Calculated properties

Compound; Case; Method; Remark; Stable charge across the gap of Si0.5Ge0.5 [e]
a regular Si-Si bond with added S near the interface of SiO2 on Si0.5Ge0.5(001) strained to Si; 1.6 Å into the Si0.5Ge0.5 from interface 1; HISS; "one site in one model; shallow levels aren't counted"; 0.00